Simulation summary

Compound, Symmetry, Functional, Result
Sr2ScVO6, "C2/m, no. 12", r2SCAN, computed band gap E_g 1.7 eV
BiMnO2(OH), "Cc, no. 9", BEEF-vdW, magnetization M 0.0 μ_B/atom
Cs5CuO2S, "P4/mmm, no. 123", HSE06, computed direct gap E_g^dir 2.20 eV
Y6Co6Ni16Zn, "Fm-3m, no. 225", r2SCAN, computed band gap E_g 0.0 eV